Calculated properties

α-cristobalite SiO$_2$(101) slab with 4.9 single Si–OH groups per square nanometer of surface, reaction O-SiI3* + H2O → O-SiI2(OH)* + HI (co-reactant's ligand exchange; following O-H* + SiI4 → O-SiI3* + HI; the grafted Si is bonded to one O of the surface), 1.63 nm² surface cell
functional: transition-state theory on r²SCAN+rVV10
remark: this method missed its lab check on barriers
log10 of the reaction rate per free site (s⁻¹) from the gas phase at 1 Torr and 100 °C: 0.3
log10 of the reaction rate per free site (s⁻¹) from the gas phase at 1 Torr and 200 °C: 0.4
log10 of the reaction rate per free site (s⁻¹) from the gas phase at 1 Torr and 300 °C: 0.4
log10 of the reaction rate per free site (s⁻¹) from the gas phase at 1 Torr and 400 °C: 0.5
log10 surface reaction rate constant (s⁻¹, from the adsorbed state, 100 °C): 1.7
log10 surface reaction rate constant (s⁻¹, from the adsorbed state, 200 °C): 3.7

Br-terminated Ge(100)-(2×1) (one Br per dimer atom), etch step H(g) → H (on the site's neighbour Ge), with the surface's Ge-Ge parted (the first reaction of H• near the Ge-Ge back bond of (*Ge)2(*GeBr)GeBr), 1.28 nm² supercell
functional: transition-state theory on HSE06-D3(BJ)//r²SCAN+rVV10
remark: this method missed its lab check on barriers; a lower path may exist; another bond may react more easily; semilocal DFT tends to lower or remove radicals' barriers; the saddle may be that of another motion
log10 of the reaction rate per free site in s⁻¹ from the gas phase at 1 Torr and 25 °C: 4.6
log10 of the reaction rate per free site in s⁻¹ from the gas phase at 1 Torr and 250 °C: 4.9
log10 of the reaction rate per free site in s⁻¹ from the gas phase at 1 Torr and 600 °C: 5.1